DFT results

When tetragonal GaFe<sub>7</sub>N<sub>2</sub> (P4/mmm) is calculated with hybrid DFT (HSE06), the calculated band gap E<sub>g</sub> is 0.0 eV.
When Li2ZnBr2I2 (P1) is calculated with MVS, the calculated band gap E<sub>g</sub> is 4.8 eV.